First-principles data

LDA predicts that Cu$_{4}$Zn$_{4}$AsP$_{3}$ in P$\bar{4}$3m, no. 215 has a density of states within about 0.4 eV of the Fermi energy of 0.087 states/eV per atom.

LDA gives Ta$_{4}$WMo$_{3}$N$_{8}$ in C2/m, no. 12 a calculated bandgap of 0.00 eV.

PET-OMAD-S (machine-learned potential) gives MgZn$_{2}$Te$_{3}$ in P3m1, no. 156 a volume of 29.7 A^3/atom.

PBEsol predicts that Ga$_{2}$Al$_{2}$PAs$_{3}$ in P$\bar{4}$m2, no. 115 (+1% equibiaxial strain in (001)) has a conduction-band effective mass of 0.12 m_e.